DFT results

When the elementary step NH3* + Cl* → NH2* + HCl* on Mo(321) is calculated with harmonic transition-state theory on RPBE//rev-vdW-DF2 (remark: the barrier may be too low, as DFT didn't follow the whole path), the log10 of the forward rate constant in s⁻¹ at 200 °C, per site at unit coverages is -11.1, the log10 of the forward rate constant in s⁻¹ at 300 °C, per site at unit coverages is -7.0, the log10 of the forward rate constant in s⁻¹ at 400 °C, per site at unit coverages is -4.0 and the lg(k_rev/s⁻¹) at 300 °C, site-normalised, unit coverages is 5.7.

We ran scalar-relativistic MP2 on a two-atom system of uncharged Ti and Hf in free space (lowest electronic state found, head-on collision, by centre-of-mass energy) (remark: not checked against measurements; lacks spin-orbit coupling, which matters here; far from CCSD(T), as second order isn't enough) and found that its minimum interatomic separation R_min in a collision at 3 eV is 1.589 Å, its minimum interatomic separation R_min in a collision at 10 eV is 1.458 Å and its minimum interatomic separation R_min in a collision at 30 eV is 1.282 Å.

We ran r²SCAN + Boltzmann transport with a constant relaxation time on LaCuPb [P6_3/mmc] (r2SCAN structure) (remark: this method missed its lab check on Hall coefficients for a constant mean free path; the mean Hall coefficient's sign depends on the scattering that is assumed; so anisotropic that a polycrystal's value can lie far from the mean) and found that its ordinary Hall coefficient R0 at 295 K in a weak field parallel to a (negative for electron-like carriers) is 37.2 ×10⁻¹⁰ m³/C, its initial slope dρ_H/dB of the ordinary Hall resistivity at 295 K for B ∥ c (negative if electron-like) is 32.8 ×10⁻¹⁰ m³/C and its directionally averaged low-field Hall coefficient R0 at T = 295 K is 35.7 ×10⁻¹⁰ m³/C.

We ran r2SCAN meta-GGA on SiO2 [P3_121] (α-quartz structure, in hydrostatic tension) and found that its volumetric strain at 0.8% mean normal strain is 2.4 %, its volumetric strain at 2% mean normal strain is 6.1 %, its volumetric strain at 3% mean normal strain is 9.3 %, its volumetric strain at 3.5% mean normal strain is 10.9 % and its volumetric strain at 3.8% mean normal strain is 11.7 %.

We ran r²SCAN-D4//PBE0-D3(BJ) on the gas-phase reaction Ir(acac)(chd) → Ir(chd) + acac (acac: acetylacetonato, chd: 1,3-cyclohexadiene) (remark: not checked against measurements) and found that its DH_298 (bond dissociation enthalpy) is 492.5 kJ/mol.

When an indium atom occupying a strontium lattice site (In_Sr) in Aurivillius-phase SrBi2Ta2O9 [Cmc2_1] is calculated with r2SCAN meta-GGA, the distance between In and its nearest neighbor O in the +1 charge state is 2.20 Å, the Δr(In) from the lattice site, q = +1 is 0.22 Å, the distance between In and its nearest neighbor O in the 0 charge state is 2.45 Å and the Δr(In) from the lattice site, q = 0 is 0.16 Å.

When gaseous SnMe3(OSiMe3)⁺ (doublet, cation of: trimethyl(trimethylsiloxo)tin) is calculated with ωB97X-D3(BJ), the distance from the Sn centre to the nearest ligand C atom is 2.104 Å, the maximum Sn–C distance (central atom to ligand) is 2.117 Å, the internuclear separation R(Sn–O) is 2.062 Å, the smallest angle between two Sn–C bonds at the same Sn atom is 115 deg, the largest C–Sn–C bond angle is 118 deg and the bond angle ∠(C–Sn–O) is 101 deg.

When a 5-atom Pt cluster on TiN(111) terminated by a complete O layer at the positions of the next N layer (unreacted with the surface) is calculated with r²SCAN+rVV10 (remark: this method missed its lab check; rests on an intact structure that is metastable against reacting with the surface; an idealized termination; the flat form isn't level), the energy of the heaped or upright form less the flat-lying form is -1.57 eV.